Sr2YS3 (space group No. 12); r2SCAN+rVV10; formation energy: -2.4 eV/atom
Cu2PtAl (space group I-4m2), (111) surface; r2SCAN+rVV10; E_vac − EF: 4.7 eV
Ni3CuAl4 (space group No. 229); DFT (r2SCAN); average volume per atom: 12 Å^3/atom
Ta3WNi2N (space group No. 227); DFT (r2SCAN); average volume per atom: 13 Å^3/atom